Calculated properties

Within r2SCAN meta-GGA, the (11-23) surface plane of titanium molybdenum nitride (Ti2Mo3N6) (P6_3/mcm) is found to have an electron work function of 3.8 eV.
The (0001) surface plane of vanadium rhenium nitride (V3Re4N6) (P-6m2) was studied in r2SCAN meta-GGA, where its electron work function equals 6.7 eV.